First-principles data

Rb2AsP2 (Fmmm) by r2SCAN -> lattice constant a 9.194 Å, lattice constant b 9.815 Å, lattice constant c 14.78 Å
orthorhombic AlWO4 (Cmmm) by r2SCAN -> lattice constant a 6.333 Å, lattice constant b 6.638 Å, lattice constant c 2.825 Å
RuSn2 (I4/mcm), Be substituting for Sn, 1 in 16 by r2SCAN -> lattice constant a 6.341 Å, lattice constant c 5.770 Å, mean distance from the doped site to its 15 nearest neighbours 3.235 Å, change in volume per atom -1.271 %
monoclinic AlIn3N4 (Pc), C at the N position (site 4 of 4), 1 out of 16 by r2SCAN -> lattice constant a 5.577 Å, lattice constant b 6.930 Å, lattice constant c 5.879 Å, mean distance from the doped site to its 4 nearest neighbours 2.162 Å, change in volume per atom 0.595 %